crystal & space group & method & calculated electronic band gap [eV] \\
\hline
In$_{4}$P$_{3}$N$_{9}$ & P2$_{1}$ & HSE06 & 2.59 \\
Zn2Ta2NF11 & P4/mmm & r2SCAN & 2.50 \\
W$_{6}$TaCsS$_{14}$ & P$\bar{6}$ & HSE06 & 2.26 \\
Pt$_{3}$Ni$_{2}$Ta$_{4}$ & Immm & r2SCAN & 0.00 \\